Computed values

At the PBEsol level, orthorhombic Mo5Ag2 in Fmmm, No. 69 shows a formation energy from the elements of 0.28 eV atom⁻¹.
According to PBEsol, cubic Ni2MgGe in Fm-3m, No. 225 has a formation energy from the elements of -0.31 eV atom⁻¹.
According to SevenNet-l3i5 (machine-learned potential), tetragonal Pb2SiO4 in I4/mmm, No. 139 has a formation energy from the elements of -1.64 eV atom⁻¹. Experiment gives Pb2SiO4 (phase not stated) a formation enthalpy of -1309 kJ/mol, or -1.938 eV/atom (298.16 K, crystalline).
According to PBE, monoclinic CSi3 in C2, No. 5 has a formation energy from the elements of 0.39 eV atom⁻¹.
At the SevenNet-0 (machine-learned potential) level, GeBi2In2Se7 in P-3m1 (remark: doubtful: it includes the strain energy of another functional's geometry) shows a formation energy from the elements of -0.40 eV atom⁻¹.
At the revPBE+D3 level, tetragonal BaPbSn2O6 in P4/mmm, No. 123 (remark: doubtful: it includes the strain energy of another functional's geometry) shows a formation energy from the elements of -1.70 eV atom⁻¹.
According to PBE+D3(BJ), Mo4Se3Te5 in Pm has a formation energy from the elements of -0.33 eV atom⁻¹.
At the PBE+D3(BJ) level, rhombohedral NaSbTe2 in R-3m, No. 166 shows a formation energy from the elements of -0.45 eV atom⁻¹.
According to PBE, monoclinic InGa4N3Sb2 in Cm, No. 8 has a formation energy from the elements of -0.09 eV atom⁻¹.
According to LDA, tetragonal BaAl2SnO6 in P4/mmm, No. 123 (remark: doubtful: it includes the strain energy of another functional's geometry) has a formation energy from the elements of -2.63 eV atom⁻¹.
At the LAK level, tetragonal ZrMoCoSi2 in I-4m2, No. 119 (remark: doubtful: it includes the strain energy of another functional's geometry) shows a formation energy from the elements of -0.37 eV atom⁻¹.
At the rev-vdW-DF2 level, tetragonal Zr4CoCu in I422, No. 97 (remark: doubtful: it includes the strain energy of another functional's geometry) shows a formation energy from the elements of -0.20 eV atom⁻¹.